r2SCAN+U predicts that V2SiO5 (Fddd) has a max. AM spin splitting of 0.16 eV, an average altermagnetic (AM) splitting of opposite-spin bands of 0.044 eV and an altermagnetic (AM) stabilisation energy ΔE = min(E_non-AM) − min(EAM) of 0.6 meV per magnetic atom.

r2SCAN+rVV10 predicts that Cs2MgMn2Te4 (P42/nnm) has a max. AM spin splitting of 0.45 eV, an average altermagnetic (AM) splitting of opposite-spin bands of 0.046 eV and an altermagnetic (AM) stabilisation energy ΔE = min(E_non-AM) − min(EAM) of 0.9 meV per magnetic atom.

r2SCAN gives NaMn4HO4 (I-4) a max. AM spin splitting of 0.41 eV, an average altermagnetic (AM) splitting of opposite-spin bands of 0.117 eV and an altermagnetic (AM) stabilisation energy ΔE = min(E_non-AM) − min(EAM) of 6.4 meV per magnetic atom.

r2SCAN gives LiMnPdF6 (P42nm) a max. AM spin splitting of 0.18 eV, an average altermagnetic (AM) splitting of opposite-spin bands of 0.029 eV and an altermagnetic (AM) stabilisation energy ΔE = min(E_non-AM) − min(EAM) of 2.9 meV per magnetic atom.

r2SCAN+U+rVV10 gives LiTiCl3 (F222) a max. AM spin splitting of 0.04 eV, an average altermagnetic (AM) splitting of opposite-spin bands of 0.007 eV and an altermagnetic (AM) stabilisation energy ΔE = min(E_non-AM) − min(EAM) of 0.5 meV per magnetic atom.

r2SCAN+U predicts that Sm2MnFeO6 (P21/c) has a max. AM spin splitting of 0.34 eV, an average altermagnetic (AM) splitting of opposite-spin bands of 0.118 eV and an altermagnetic (AM) stabilisation energy ΔE = min(E_non-AM) − min(EAM) of 3.1 meV per magnetic atom.

r2SCAN+U+rVV10 predicts that TiBr2 (Fd-3m) has a max. AM spin splitting of 0.18 eV, an average altermagnetic (AM) splitting of opposite-spin bands of 0.030 eV and an altermagnetic (AM) stabilisation energy ΔE = min(E_non-AM) − min(EAM) of 1.5 meV per magnetic atom.

r2SCAN+U gives NiFeO(AsO4) (C2/c) a max. AM spin splitting of 0.43 eV, an average altermagnetic (AM) splitting of opposite-spin bands of 0.103 eV and an altermagnetic (AM) stabilisation energy ΔE = min(E_non-AM) − min(EAM) of 11.8 meV per magnetic atom.